First-principles data

An O atom (bonded to 3 In and 1 Zn; 2.54 Å from the defect) at an O vacancy holding two H (charge +2; as one H on metal and a hydroxyl; the missing O was bonded to 2 In, 1 Ga and 1 Zn; nearest metals Ga at 2.0 Å, In at 2.2 Å, Zn at 2.5 Å, In at 2.5 Å and Zn at 3.2 Å) in amorphous InGaZnO4 was studied in HSE06 on r2SCAN geometries (remark: such values missed their lab check; a learned potential made the glass), where its NQCC C_Q for ¹⁷O equals -1.99 MHz. The reaction Hf(NEtMe)4 → C12H31HfN4* + H* (by C-H scission; Hf(NEtMe)4 = tetrakis(ethylmethylamido)hafnium) at a full inhibitor layer of butylphosphonic acid (bound by BuPO3H2 → PC4H10O3* + ½ H2; 5.4 per nm²), less one molecule per cell, on W(110) (clean surface) (surface cell area 1.48 nm², p = 10 Pa) was studied in transition-state theory on optB88-vdW//r2SCAN+rVV10 (remark: not checked against measurements; a higher saddle may lie on the way; an unconfirmed saddle; assumes that the H is carried off; the reference layer relaxed to a lower form; with estimated vibrations), where its log10 of the site-normalised net rate (s⁻¹) at 150 °C, parallel reactions not considered equals -27.1, its log10 of the site-normalised net rate (s⁻¹) at 250 °C, parallel reactions not considered equals -23.3 and its log10 of the site-normalised net rate (s⁻¹) at 350 °C, parallel reactions not considered equals -20.7. Within a mean-field microkinetic model on r2SCAN+rVV10//rev-vdW-DF2 (worse than guessing on published processes), thermal ALD of Ru on Ru(0001) from Ru(dmpd)2, then O2, then H2 (doses: 10 Pa for 2 s then 100 Pa for 10 s then 100 Pa for 10 s, with 5 s purges, dmpd: 2,4-dimethylpentadienyl) (remark: this model missed its lab check; the model has no sink for the precursor's carbon, so any that stays limits growth; self-limited growth) is found to have a net number of Ru atoms deposited per unit area per cycle at 300 °C of 1.3 atoms/nm² and a net number of Ru atoms deposited per unit area per cycle at 400 °C of 1.3 atoms/nm². A surface O atom (bonded to 2 Hf, and to C of the adsorbate; level with the adsorbate-free surface's top heavy atom) beside intact adsorbed CO2 on bare monoclinic HfO2(-111) (coverage 0.76 per nm²) was studied in r2SCAN+rVV10, where its length of the shortest oxygen–hafnium bond equals 2.13 Å, its largest bonded O–Hf distance equals 2.29 Å and its surface–adsorbate O–C bond length equals 1.34 Å. a single Mn adatom on monolayer WSe2 (unreacted with the surface) was studied in rev-vdW-DF2 (remark: the same calculation in r2SCAN+rVV10 missed its lab check), where its adsorption energy relative to the isolated gas-phase atom (positive = exothermic) equals 0.45 eV. Within HSE06 ΔSCF on r2SCAN geometries, the hydrogen interstitial neighboring the carbon self-interstitial in cubic C [Fd3̄m] (charge +1, atom: C with 1 H at 1.01 Å and 3 C at 1.30 to 1.45 Å, part of the defect) (remark: such values missed their lab check; it made C-H's shift too negative) is found to have a C 1s binding energy shift with respect to the pristine bulk of -0.78 eV. A freestanding (001) thin film (t = 0.64 nm) of tetragonal Al-Ti compound Al₃Ti [I4/mmm] (D022 structure, 3 atomic layers, both faces Al-terminated, 300 K, current along [110]) was studied in RPBE on rescaled r2SCAN geometries (remark: not checked against measurements), where its ballistic-limit G/W (chemical potential shift Δμ = -0.2 eV) equals 3.09 G₀/nm, its ballistic-limit G/W (chemical potential shift Δμ = -0.1 eV) equals 3.57 G₀/nm, its ballistic-limit G/W (chemical potential shift Δμ = +0.1 eV) equals 6.15 G₀/nm and its ballistic-limit G/W (chemical potential shift Δμ = +0.2 eV) equals 6.00 G₀/nm. cyclo[CCH₂CH₂CHCHCH₂CH₂CH]* → cyclo[CCH₂CH₂CHCHCHCH₂CH]* + H* on Al-terminated θ-CuAl₂(001) was studied in optB88-vdW//rev-vdW-DF2 (remark: not checked against measurements), where its surface reaction energy ΔE, each adsorbate in its own cell equals 0.20 eV. Sc3NiSi3 [C2/m] (r2SCAN structure, axes b < a < c) was studied in HSE06 + Boltzmann transport with a constant relaxation time (remark: the same calculation in r2SCAN missed its lab check on Hall coefficients for a constant mean free path), where its ordinary RH at 295 K (low-field limit, directional average, negative if electron-like) equals 4.17 ×10⁻¹⁰ m³/C. acetylacetone (enol) adsorbed on Si0.5Ge0.5(100)-(2×1), with one H on each dimer atom (coverage 0.82 per nm², reacted: C5H9O2 (with H from the surface, on Si), 1 O-H bond opened and 1 O-H bond formed) was studied in ωB97M-V//r2SCAN+rVV10 (remark: not checked against measurements; one random arrangement of the alloy; other products may be lower), where its E_ads for reactive adsorption from the gas phase (negative if exothermic) equals -1.44 eV. Within harmonic transition-state theory on rev-vdW-DF2, SiH₂Br₂(ads) → SiH₂Br(ads) + Br(ads) on Si-terminated tetragonal MoSi₂(112) (remark: this method missed its lab check on barriers) is found to have a log10(kf/s⁻¹) at 200 °C of 9.9, a log10(kf/s⁻¹) at 300 °C of 10.3, a log10(kf/s⁻¹) at 400 °C of 10.6, a log10 of the site-normalized backward rate constant in s⁻¹ at unit coverages, 300 °C of -1.0 and a log10 of the reactive sticking coefficient at 300 °C of -2.3. Within rev-vdW-DF2, the reaction CuCl* + Al* → AlCl* + Cu* on Cu(111) (remark: this method puts whole depositions too far uphill) is found to have a surface reaction energy ΔE, each adsorbate in its own cell of -0.81 eV. Within r2SCAN+rVV10, one triplet O2 molecule in SiO₂ (amorphous, low density) (at one cell's bottleneck, in a ring of 8 Si and 8 O atoms, centred 2.37 Å from the nearest atom of the undisturbed glass, closest contact O to O 2.59 Å, at the transition state) (remark: the glass is a bond-switching model; the search can miss sites where the gas takes an electron or reacts) is found to have a net charge of the molecule from Bader analysis of -0.03 e, a molecular spin moment ratio μ_mol/μ_free of 0.99, a molecular bond length d of 1.226 Å, a max. atomic displ. (host atoms) of 0.34 Å and a strain energy stored in the glass of 0.17 eV. An iridium substitutional on silicon in beta-N₄Si₃ (total spin moment of 1 μB in the -4 charge state and 0 μB in the -5 charge state) was studied in HISS (remark: an unsure charge correction; this method missed its lab check), where its E(4-/5-) - E_VBM equals 6.16 eV and its E_CBM - E(4-/5-) equals 0.47 eV. Within r2SCAN with semicore states, an In atom (bonded to 5 O at 2.02 to 2.26 Å) in amorphous mixed oxide of indium, gallium and zinc in the atomic proportions 1:1:2 (quenched, defect-free, sample ID 5) (remark: such values missed their lab check, which had only other elements; a learned potential made the glass) is found to have a ¹¹⁵In nuclear quadrupole coupling constant (C_Q) of -400 MHz. Within HSE06 on r2SCAN geometries, a Zn atom (neighbours O at 1.87 and 1.89 Å; nearest metal Zn at 2.64 Å; 1.74 Å from the defect) with the most spin in its sphere at an O vacancy (charge +1; the missing O was bonded to 4 Zn; nearest metals Zn at 1.7 Å, Zn at 1.9 Å, Zn at 2.1 Å, Zn at 2.5 Å and Zn at 3.4 Å) in amorphous gallium-zinc oxide (1:5 Ga:Zn) (remark: not checked against measurements; a learned potential made the glass; the isotropic part lacks core polarization; this form is never the stable one in HSE06) is found to have an isotropic value of the ⁶⁷Zn hyperfine A tensor of 234 MHz, a principal ⁶⁷Zn hyperfine coupling constant of smallest magnitude of 222 MHz, an intermediate-magnitude principal component of the zinc-67 hyperfine interaction of 227 MHz and a zinc-67 principal hyperfine parameter A of largest magnitude of 254 MHz.